Ba2MgO3 [C2/c]
functional: r2SCAN, with faces that a learned potential relaxed and DFT didn't
5 nm particle formation energy from slabs optimized with a machine learning potential rather than DFT: -2.676 eV atom⁻¹

LaTa2Ge2 [I4/mmm]
functional: r2SCAN+rVV10, with faces that a learned potential relaxed and DFT didn't
5 nm particle formation energy from slabs optimized with a machine learning potential rather than DFT: -0.286 eV atom⁻¹

Yb2Te5O13 [P-1, No. 2]
functional: r2SCAN, with faces that a learned potential relaxed and DFT didn't
5 nm particle formation energy from slabs optimized with a machine learning potential rather than DFT: -1.666 eV atom⁻¹

Na3Au2Sn [Fmm2, No. 42]
functional: r2SCAN, with faces that a learned potential relaxed and DFT didn't
5 nm particle formation energy from slabs optimized with a machine learning potential rather than DFT: -0.245 eV atom⁻¹

W2B [I4/mcm, No. 140]
functional: r2SCAN, with faces that a learned potential relaxed and DFT didn't
5 nm particle formation energy from slabs optimized with a machine learning potential rather than DFT: 0.096 eV atom⁻¹

mullite-type BiMn2O5
functional: r2SCAN, with faces that a learned potential relaxed and DFT didn't
5 nm particle formation energy from slabs optimized with a machine learning potential rather than DFT: -1.771 eV atom⁻¹

α-quartz BeF2
functional: r2SCAN, with faces that a learned potential relaxed and DFT didn't
5 nm particle formation energy from slabs optimized with a machine learning potential rather than DFT: -3.431 eV atom⁻¹

La2Sn2O7 [C2/m, No. 12]
functional: r2SCAN+rVV10, with faces that a learned potential relaxed and DFT didn't
5 nm particle formation energy from slabs optimized with a machine learning potential rather than DFT: -2.476 eV atom⁻¹

Ba2Ag2Te3 [C2/m, No. 12]
functional: r2SCAN+rVV10, with faces that a learned potential relaxed and DFT didn't
5 nm particle formation energy from slabs optimized with a machine learning potential rather than DFT: -1.113 eV atom⁻¹

Sc4ZnS2 [Cmcm, No. 63]
functional: r2SCAN, with faces that a learned potential relaxed and DFT didn't
5 nm particle formation energy from slabs optimized with a machine learning potential rather than DFT: -1.136 eV atom⁻¹

ullmannite-type PdSbS [P2_13, No. 198]
functional: r2SCAN+rVV10, with faces that a learned potential relaxed and DFT didn't
5 nm particle formation energy from slabs optimized with a machine learning potential rather than DFT: -0.327 eV atom⁻¹

Y5InSe4 [I4/m, No. 87], face: (0 0 1)
functional: r2SCAN+rVV10, with faces that a learned potential relaxed and DFT didn't
5 nm particle formation energy from slabs optimized with a machine learning potential rather than DFT: -1.592 eV atom⁻¹

SrIr6Si4 [P-6m2, No. 187]
functional: r2SCAN, with faces that a learned potential relaxed and DFT didn't
5 nm particle formation energy from slabs optimized with a machine learning potential rather than DFT: -0.491 eV atom⁻¹

EuGaSn [P6_3/mmc, No. 194]
functional: r2SCAN, with faces that a learned potential relaxed and DFT didn't
5 nm particle formation energy from slabs optimized with a machine learning potential rather than DFT: -0.500 eV atom⁻¹

K6OTe2 [Fm-3m]
functional: r2SCAN+rVV10, with faces that a learned potential relaxed and DFT didn't
5 nm particle formation energy from slabs optimized with a machine learning potential rather than DFT: -1.161 eV atom⁻¹

Ba4CoNbO8 [Cmmm, No. 65]
functional: r2SCAN, with faces that a learned potential relaxed and DFT didn't
5 nm particle formation energy from slabs optimized with a machine learning potential rather than DFT: -2.667 eV atom⁻¹